Calculated properties

Compound & Case & Functional & Remark & ²H quadrupole coupling C_Q (eQV_zz/h) [MHz] & Quadrupole asymmetry parameter η \\
\hline
InGaZnO$_4$ (amorphous, quench rate = 270 K/ps) & H atom (of a hydroxyl; nearest O at 0.978 and 2.33 Å; its O has Ga at 1.97 Å (which has 5 O), In at 2.22 Å (6 O), In at 2.48 Å (6 O)) at an O vacancy holding two H (charge +2; as one H on metal and a hydroxyl; the missing O was bonded to 2 In and 2 Zn; nearest metals Zn at 1.7 Å, Zn at 1.9 Å, In at 2.9 Å, In at 3.4 Å and Ga at 3.5 Å) & HSE06 on r2SCAN geometries & such values missed their lab check, which had only other elements; a learned potential made the glass; includes a lasting rearrangement of the glass & 0.264 & 0.03 \\
amorphous indium gallium zinc oxide with an atomic ratio of In:Ga:Zn = 3:1:2 & H atom (neighbours In at 1.79 Å (which has 5 O); nearest O at 2.85 and 2.90 Å) at an O vacancy holding one H (charge +1; as H on metal; the missing O was bonded to 3 In; nearest metals In at 2.0 Å, In at 2.3 Å, In at 2.5 Å, Zn at 3.6 Å and In at 3.7 Å) & r2SCAN & such values missed their lab check, which had only other elements; a learned potential made the glass & 0.052 & 0.07 \\
a-InGaO (In:Ga = 3:1) & H atom (neighbours In at 1.78 Å (which has 5 O), In at 2.36 Å (5 O); nearest O at 2.54 and 2.67 Å) at an O vacancy holding one H (charge -1; as H on metal; the missing O was bonded to 3 In and 1 Ga; nearest metals Ga at 1.3 Å, In at 1.7 Å, In at 2.6 Å, In at 2.6 Å and In at 3.7 Å) & LAK on r2SCAN geometries & such values missed their lab check, which had only other elements; a learned potential made the glass; metals trap two of the electrons, and in HSE06 such forms are almost never as stable as charge +1 & 0.058 & 0.09 \\